| compound | space group | method | result |
|---|---|---|---|
| Co2La2P4Pd | P-4m2, No. 115 | DFT-r2SCAN | average Bader charge of La 1.59 e; average Bader charge of Co 0.08 e; average Bader charge of Pd -0.32 e; average Bader charge of P -0.75 e |
| AcGeO6Sb | P-31c, No. 163 | DFT-r2SCAN | average Bader charge of Ac 2.43 e; average Bader charge of Ge 2.53 e; average Bader charge of Sb 3.05 e; average Bader charge of O -1.34 e |
| AgBaScSeTe2 | Cmcm, No. 63 | r2SCAN+rVV10 | average Bader charge of Ag 0.10 e; average Bader charge of Ba 1.41 e; average Bader charge of Sc 1.75 e; average Bader charge of Te -1.07 e; average Bader charge of Se -1.11 e |
| Br2PoSr2 | P-3m1, No. 164 | r2SCAN+rVV10 | average Bader charge of Sr 1.54 e; average Bader charge of Po -1.43 e; average Bader charge of Br -0.83 e |
| NbSiTi2 | P4/mmm, No. 123 | DFT-r2SCAN | average Bader charge of Ti 0.97 e; average Bader charge of Nb -0.32 e; average Bader charge of Si -1.61 e |
| Mg2Pd9Zn | P4/mmm, No. 123 | DFT-r2SCAN | average Bader charge of Mg 1.62 e; average Bader charge of Pd -0.43 e; average Bader charge of Zn 0.58 e |
| Al4Au3Si2Y2 | Cmmm, No. 65 | DFT-r2SCAN | average Bader charge of Y 1.73 e; average Bader charge of Au -3.21 e; average Bader charge of Al 1.85 e; average Bader charge of Si -0.62 e |
| AlCo2Zr2 | P4/mbm, No. 127 | DFT-r2SCAN | average Bader charge of Zr 1.39 e; average Bader charge of Co -1.37 e; average Bader charge of Al -0.04 e |
| Ca2CuO3 | Immm | DFT-r2SCAN | average Bader charge of Ca 1.55 e; average Bader charge of Cu 0.96 e; average Bader charge of O -1.36 e |
| CdCl5FeRb | C2/c, No. 15 | r2SCAN+U+rVV10 | average Bader charge of Rb 0.87 e; average Bader charge of Cd 1.24 e; average Bader charge of Fe 1.33 e; average Bader charge of Cl -0.69 e |
| nickel nitrate | R-3, No. 148 | r2SCAN+U | average Bader charge of Ni 1.44 e; average Bader charge of N 0.93 e; average Bader charge of O -0.55 e |
| Mg3Ni20P6 | Fm-3m, No. 225 | DFT-r2SCAN | average Bader charge of Mg 1.63 e; average Bader charge of Ni -0.11 e; average Bader charge of P -0.46 e |
| Cu3Zn3(AsO4)4 | P21/c | r2SCAN+U | average Bader charge of Cu 1.28 e; average Bader charge of Zn 1.44 e; average Bader charge of As 2.83 e; average Bader charge of O -1.22 e |
| Au6CuPd | P4/mmm, No. 123 | DFT-r2SCAN | average Bader charge of Pd 0.07 e; average Bader charge of Cu 0.44 e; average Bader charge of Au -0.09 e |
| La2Ir5Si4 | Fmmm | DFT-r2SCAN | average Bader charge of La 1.68 e; average Bader charge of Ir -1.47 e; average Bader charge of Si 1.00 e |
| Ni2RhV2 | C2/m, No. 12 | DFT-r2SCAN | average Bader charge of V 1.00 e; average Bader charge of Ni -0.51 e; average Bader charge of Rh -0.99 e |
| C10H8F5O4Re | P-1 | r2SCAN+rVV10 | average Bader charge of Re 2.85 e; average Bader charge of H 0.05 e; average Bader charge of C 0.38 e; average Bader charge of O -0.92 e; average Bader charge of F -0.67 e |
| CuZn3Zr3 | Imm2, No. 44 | DFT-r2SCAN | average Bader charge of Zr 1.19 e; average Bader charge of Cu -0.89 e; average Bader charge of Zn -0.89 e |
| F7In2Tl | Cmmm, No. 65 | DFT-r2SCAN | average Bader charge of Tl 0.92 e; average Bader charge of In 2.24 e; average Bader charge of F -0.77 e |
| AlCo2Hf2 | Immm, No. 71 | DFT-r2SCAN | average Bader charge of Hf 1.39 e; average Bader charge of Co -2.04 e; average Bader charge of Al 1.31 e |
| Au3CrTi4 | P4/mmm, No. 123 | DFT-r2SCAN | average Bader charge of Ti 1.26 e; average Bader charge of Cr -0.93 e; average Bader charge of Au -1.37 e |
| FO6P2Sb | C2/c, No. 15 | DFT-r2SCAN | average Bader charge of Sb 2.24 e; average Bader charge of P 3.88 e; average Bader charge of O -1.54 e; average Bader charge of F -0.77 e |
| BaCu3Ga2 | C2/m, No. 12 | DFT-r2SCAN | average Bader charge of Ba 1.22 e; average Bader charge of Cu -0.31 e; average Bader charge of Ga -0.15 e |
| C10H12Br2O2 | P-1, No. 2 | r2SCAN+rVV10 | average Bader charge of C 0.19 e; average Bader charge of H 0.07 e; average Bader charge of O -1.17 e; average Bader charge of Br -0.20 e |